V_O near the SiO$_{2}$/polar-face 4H-SiC interface (model 3), 5.3 Å into the amorphous SiO2 from interface 1, the Si face, (0001), of 4H-SiC against SiO2, at a site bonded to 2 Si, Fermi level at the VBM of 4H-SiC, against O2 molecules by hybrid DFT (HSE06) (remark: one site in one model; not checked against measurements) → formation energy for a defect charge of +1 5.93 eV, formation energy for a defect charge of 0 5.90 eV
HCO adsorbed on Rh(211) precovered with 1.7 (Cp) per nm², 1.78 nm² cell by r²SCAN+rVV10//rev-vdW-DF2 (remark: the same calculation in rev-vdW-DF2 missed its lab check on clean surfaces; the search may have missed a lower arrangement of the layer; the slab's lower magnetic state isn't used) → formation energy E$_{f}$ with respect to gaseous CH$_{4}$, H$_{2}$O and H$_{2}$ 1.09 eV